Calculated properties

fluorinated (1̄11) surface of monoclinic HfO₂ with 18.3 F atoms per nm², F atom (bonded to C; F-C 1.31 Å; one of 4 alike) of intact adsorbed hexafluorobutadiene, coverage 0.76 per nm²; r2SCAN ΔSCF on r2SCAN+rVV10 geometries (remark: not checked against measurements; the surface is metastable, as it has a lower form); ΔBE F 1s vs. gaseous C₄F₆ reference (F bonded to C, r(F–C) 1.31 Å) -0.55 eV; initial-state part of the F 1s shift (relative to F bonded to C in gaseous C4F6, F-C 1.31 Å) 0.36 eV; final-state (screening) part of the F 1s shift (relative to F bonded to C in gaseous C4F6, F-C 1.31 Å) -0.91 eV
α-Al2O3 [R-3c], interstitial Fe, in its lowest form at each charge; DD-r2SCAN (remark: the supercell may bias an open shell's anisotropy; not checked against measurements); linear strain dependence of the formation energy under in-plane biaxial tension on (001), defect charge +3, Fermi level pinned at the valence band edge 89 meV/%; strain derivative of the defect formation energy under uniaxial tension along [100], charge state +3, Fermi level at the VBM 31 meV/%
HfO₂ (polar orthorhombic, No. 29) doped with Ba and W on 6.25% and 6.25% of the cation sites respectively, stress-free, one quasi-random Hf28Ba2W2O64 cell, uniform polarization reversal through the tetragonal structure; r2SCAN+rVV10 (remark: not checked against measurements); ferroelectric switching energy barrier 25.2 meV per formula unit; energy of the switched state referenced to the as-built state, dopants staying on the same sites -15.8 meV per formula unit; half the switched polarization along c 49.9 μC/cm2
amorphous In-Zn oxide (In:Zn = 5:1), In atom (bonded to 4 O; to 5 O without the defect; 2.82 Å from the defect) at an O vacancy (charge 0; the missing O was bonded to 3 In; nearest metals In at 2.3 Å, In at 2.3 Å, In at 2.4 Å, In at 2.8 Å and In at 3.2 Å); HSE06 on r2SCAN geometries (remark: such values missed their lab check, which had only other elements; a learned potential made the glass); C_Q(¹¹⁵In) 344 MHz